compound & case & method & ionization energy [eV] \\
\hline
t-ZrO2(100) slab & thickness t = 10.8 Å & GGA-PBE & 5.73 \\